Simulation summary

Crystal & Case & Theory & Remark & Result \\
\hline
non-crystalline In-Zn oxide of metal composition In:Zn = 1:1 & Zn atom (bonded to 4 O; 3.31 Å from the defect) at an O vacancy (charge 0; the missing O was bonded to 3 In and 1 Zn; nearest metals Zn at 1.6 Å, In at 2.0 Å, In at 2.0 Å, In at 2.9 Å and In at 3.1 Å) & LAK on r2SCAN geometries & such values missed their lab check; a learned potential made the glass; the sign means little, as η is near 1 & ⁶⁷Zn NQCC (C_Q) -16.6 MHz \\
non-crystalline In-Zn oxide of metal composition In:Zn = 1:3 & Zn atom (bonded to 4 O; 3.24 Å from the defect) (the lower in coupling of 2 such) at an O vacancy with one H 2.2 Å away (charge -1; as H on metal; the missing O was bonded to 1 In and 3 Zn; the metals nearest to the vacant site are Zn at 1.6 Å, In at 1.9 Å, Zn at 2.1 Å, Zn at 2.2 Å and Zn at 3.2 Å) & r²SCAN & such values missed their lab check; a learned potential made the glass; the structure isn't a minimum in HSE06; it may ionize in a larger cell; metals trap two of the electrons, and in HSE06 such forms are almost never as stable as charge +1; the sign means little, as η is near 1 & ⁶⁷Zn NQCC (C_Q) -26.2 MHz; asymmetry parameter η of the electric field gradient tensor 0.93 \\
amorphous mixed oxide of indium, gallium and zinc in the atomic proportions 5:1:3 & Zn atom (bonded to 3 O; to 4 O without the defect; 1.70 Å from the defect) at an O vacancy with one H 3.0 Å away (charge -1; as H on metal; the missing O was bonded to 1 Ga and 2 Zn; the metals nearest to the vacant site are Ga at 1.6 Å, Zn at 1.7 Å, Zn at 2.0 Å, Zn at 3.0 Å and Zn at 3.2 Å) & LAK on r2SCAN geometries & such values missed their lab check; a learned potential made the glass; it may ionize in a larger cell; metals trap two of the electrons, and in HSE06 such forms are almost never as stable as charge +1 & ⁶⁷Zn NQCC (C_Q) -10.5 MHz \\
amorphous In-Ga-Zn oxide (In:Ga:Zn = 1:1:4) & Zn atom (bonded to 3 O and 1 H; to 4 O without the defect; 1.71 Å from the defect) at interstitial H (charge -1; as H on metal; nearest metals Zn at 1.6 Å, Zn at 1.7 Å, In at 2.9 Å, In at 2.9 Å and Zn at 3.0 Å) & HSE06 on r2SCAN geometries & such values missed their lab check; a learned potential made the glass; usually not the lowest form at this charge & ⁶⁷Zn NQCC (C_Q) -20.3 MHz \\
non-crystalline Ga-Zn oxide of metal composition Ga:Zn = 1:1 & Zn atom (bonded to 4 O; 2.40 Å from the defect) at interstitial H (charge -1; as H on metal; nearest metals Zn at 1.6 Å, Ga at 1.8 Å, Zn at 2.4 Å, Ga at 3.0 Å and Zn at 3.1 Å) & LAK on r2SCAN geometries & such values missed their lab check; a learned potential made the glass; usually not the lowest form at this charge & ⁶⁷Zn NQCC (C_Q) 32.7 MHz \\
a-InGaZnO₄ at a low density of 4.75 g/cm³ & Zn atom (bonded to 4 O; 2.86 Å from the defect) at an O vacancy holding two H (charge 0; as two H on metals; the missing O was bonded to 1 In and 3 Zn; nearest metals Zn at 1.8 Å, In at 1.9 Å, Zn at 2.0 Å, Zn at 3.2 Å and Zn at 3.2 Å) & LAK on r2SCAN geometries & such values missed their lab check; a learned potential made the glass; includes a lasting rearrangement of the glass; the sign means little, as η is near 1 & ⁶⁷Zn NQCC (C_Q) -22.3 MHz \\
amorphous mixed oxide of indium, gallium and zinc in the atomic proportions 2:1:2 & Zn atom (with a share of the trapped electrons; neighbours O at 2.10, 2.13, 2.15 and 2.27 Å; nearest metal Ga at 2.61 Å; 1.92 Å from the defect) at an O vacancy (charge 0; the missing O was bonded to 2 Ga and 1 Zn; nearest metals Ga at 1.3 Å, Zn at 1.9 Å, Ga at 2.7 Å, Zn at 2.8 Å and In at 3.4 Å) & LAK on r2SCAN geometries & such values missed their lab check; a learned potential made the glass; includes a lasting rearrangement of the glass; the sign means little, as η is near 1 & ⁶⁷Zn NQCC (C_Q) -11.8 MHz; asymmetry parameter η of the electric field gradient tensor 0.97 \\
non-crystalline In-Zn oxide of metal composition In:Zn = 1:2 & Zn atom (bonded to 5 O at 1.94 to 2.45 Å), defect-free, quenched sample 3 & HSE06 on r2SCAN geometries & such values missed their lab check; a learned potential made the glass & ⁶⁷Zn NQCC (C_Q) -12.5 MHz \\
non-crystalline Ga-Zn oxide of metal composition Ga:Zn = 1:2 & Zn atom (neighbours O at 1.95, 2.00 and 2.32 Å; H at 1.56 Å; nearest metal Zn at 2.77 Å; 1.56 Å from the defect) at an O vacancy holding one H (charge -1; as H on metal; the missing O was bonded to 1 Ga and 2 Zn; nearest metals Zn at 1.5 Å, Ga at 1.6 Å, Zn at 1.9 Å, Ga at 3.2 Å and Zn at 3.2 Å) & r²SCAN & such values missed their lab check; a learned potential made the glass; metals trap two of the electrons, and in HSE06 such forms are almost never as stable as charge +1; the sign means little, as η is near 1 & ⁶⁷Zn NQCC (C_Q) 35.5 MHz; asymmetry parameter η of the electric field gradient tensor 0.98 \\
amorphous In-Ga-Zn oxide (In:Ga:Zn = 1:3:6) & Zn atom (bonded to 4 O; to 5 O without the defect; 2.53 Å from the defect) at an O vacancy (charge +2; the missing O was bonded to 1 Ga and 3 Zn; nearest metals Zn at 2.3 Å, Zn at 2.5 Å, Zn at 2.6 Å, Ga at 2.8 Å and Zn at 3.2 Å) & HSE06 on r2SCAN geometries & such values missed their lab check; a learned potential made the glass; includes a lasting rearrangement of the glass & ⁶⁷Zn NQCC (C_Q) -15.5 MHz \\
non-crystalline Ga-Zn oxide of metal composition Ga:Zn = 1:5 & Zn atom (bonded to 4 O; 2.92 Å from the defect) at an O vacancy (charge 0; the missing O was bonded to 4 Zn; nearest metals Zn at 1.3 Å, Zn at 1.7 Å, Zn at 1.8 Å, Zn at 2.9 Å and Zn at 3.5 Å) & LAK on r2SCAN geometries & such values missed their lab check; a learned potential made the glass & ⁶⁷Zn NQCC (C_Q) 24.1 MHz \\
amorphous mixed oxide of indium, gallium and zinc in the atomic proportions 2:1:1 & Zn atom (bonded to 4 O; 3.48 Å from the defect) at an O vacancy (charge +2; the missing O was bonded to 2 In, 1 Ga and 1 Zn; nearest metals In at 2.1 Å, Ga at 2.4 Å, In at 2.7 Å, Zn at 2.7 Å and In at 3.5 Å) & LAK on r2SCAN geometries & such values missed their lab check; a learned potential made the glass & ⁶⁷Zn NQCC (C_Q) -19.4 MHz \\